When a Fe substitutional on Al (FeAl) in gallium aluminum arsenide Ga7AlAs8 (space group No. 216) (chemically ordered alloy) is calculated with DFT-r2SCAN, the number of unpaired electrons per defect of charge 0 is 5, the number of unpaired electrons per defect of charge -1 is 4, the local magnetic moment on the Fe atom in charge state 0, within its PAW sphere is 3.57 Bohr magnetons and the local magnetic moment on the Fe atom in charge state -1, within its PAW sphere is 3.26 Bohr magnetons.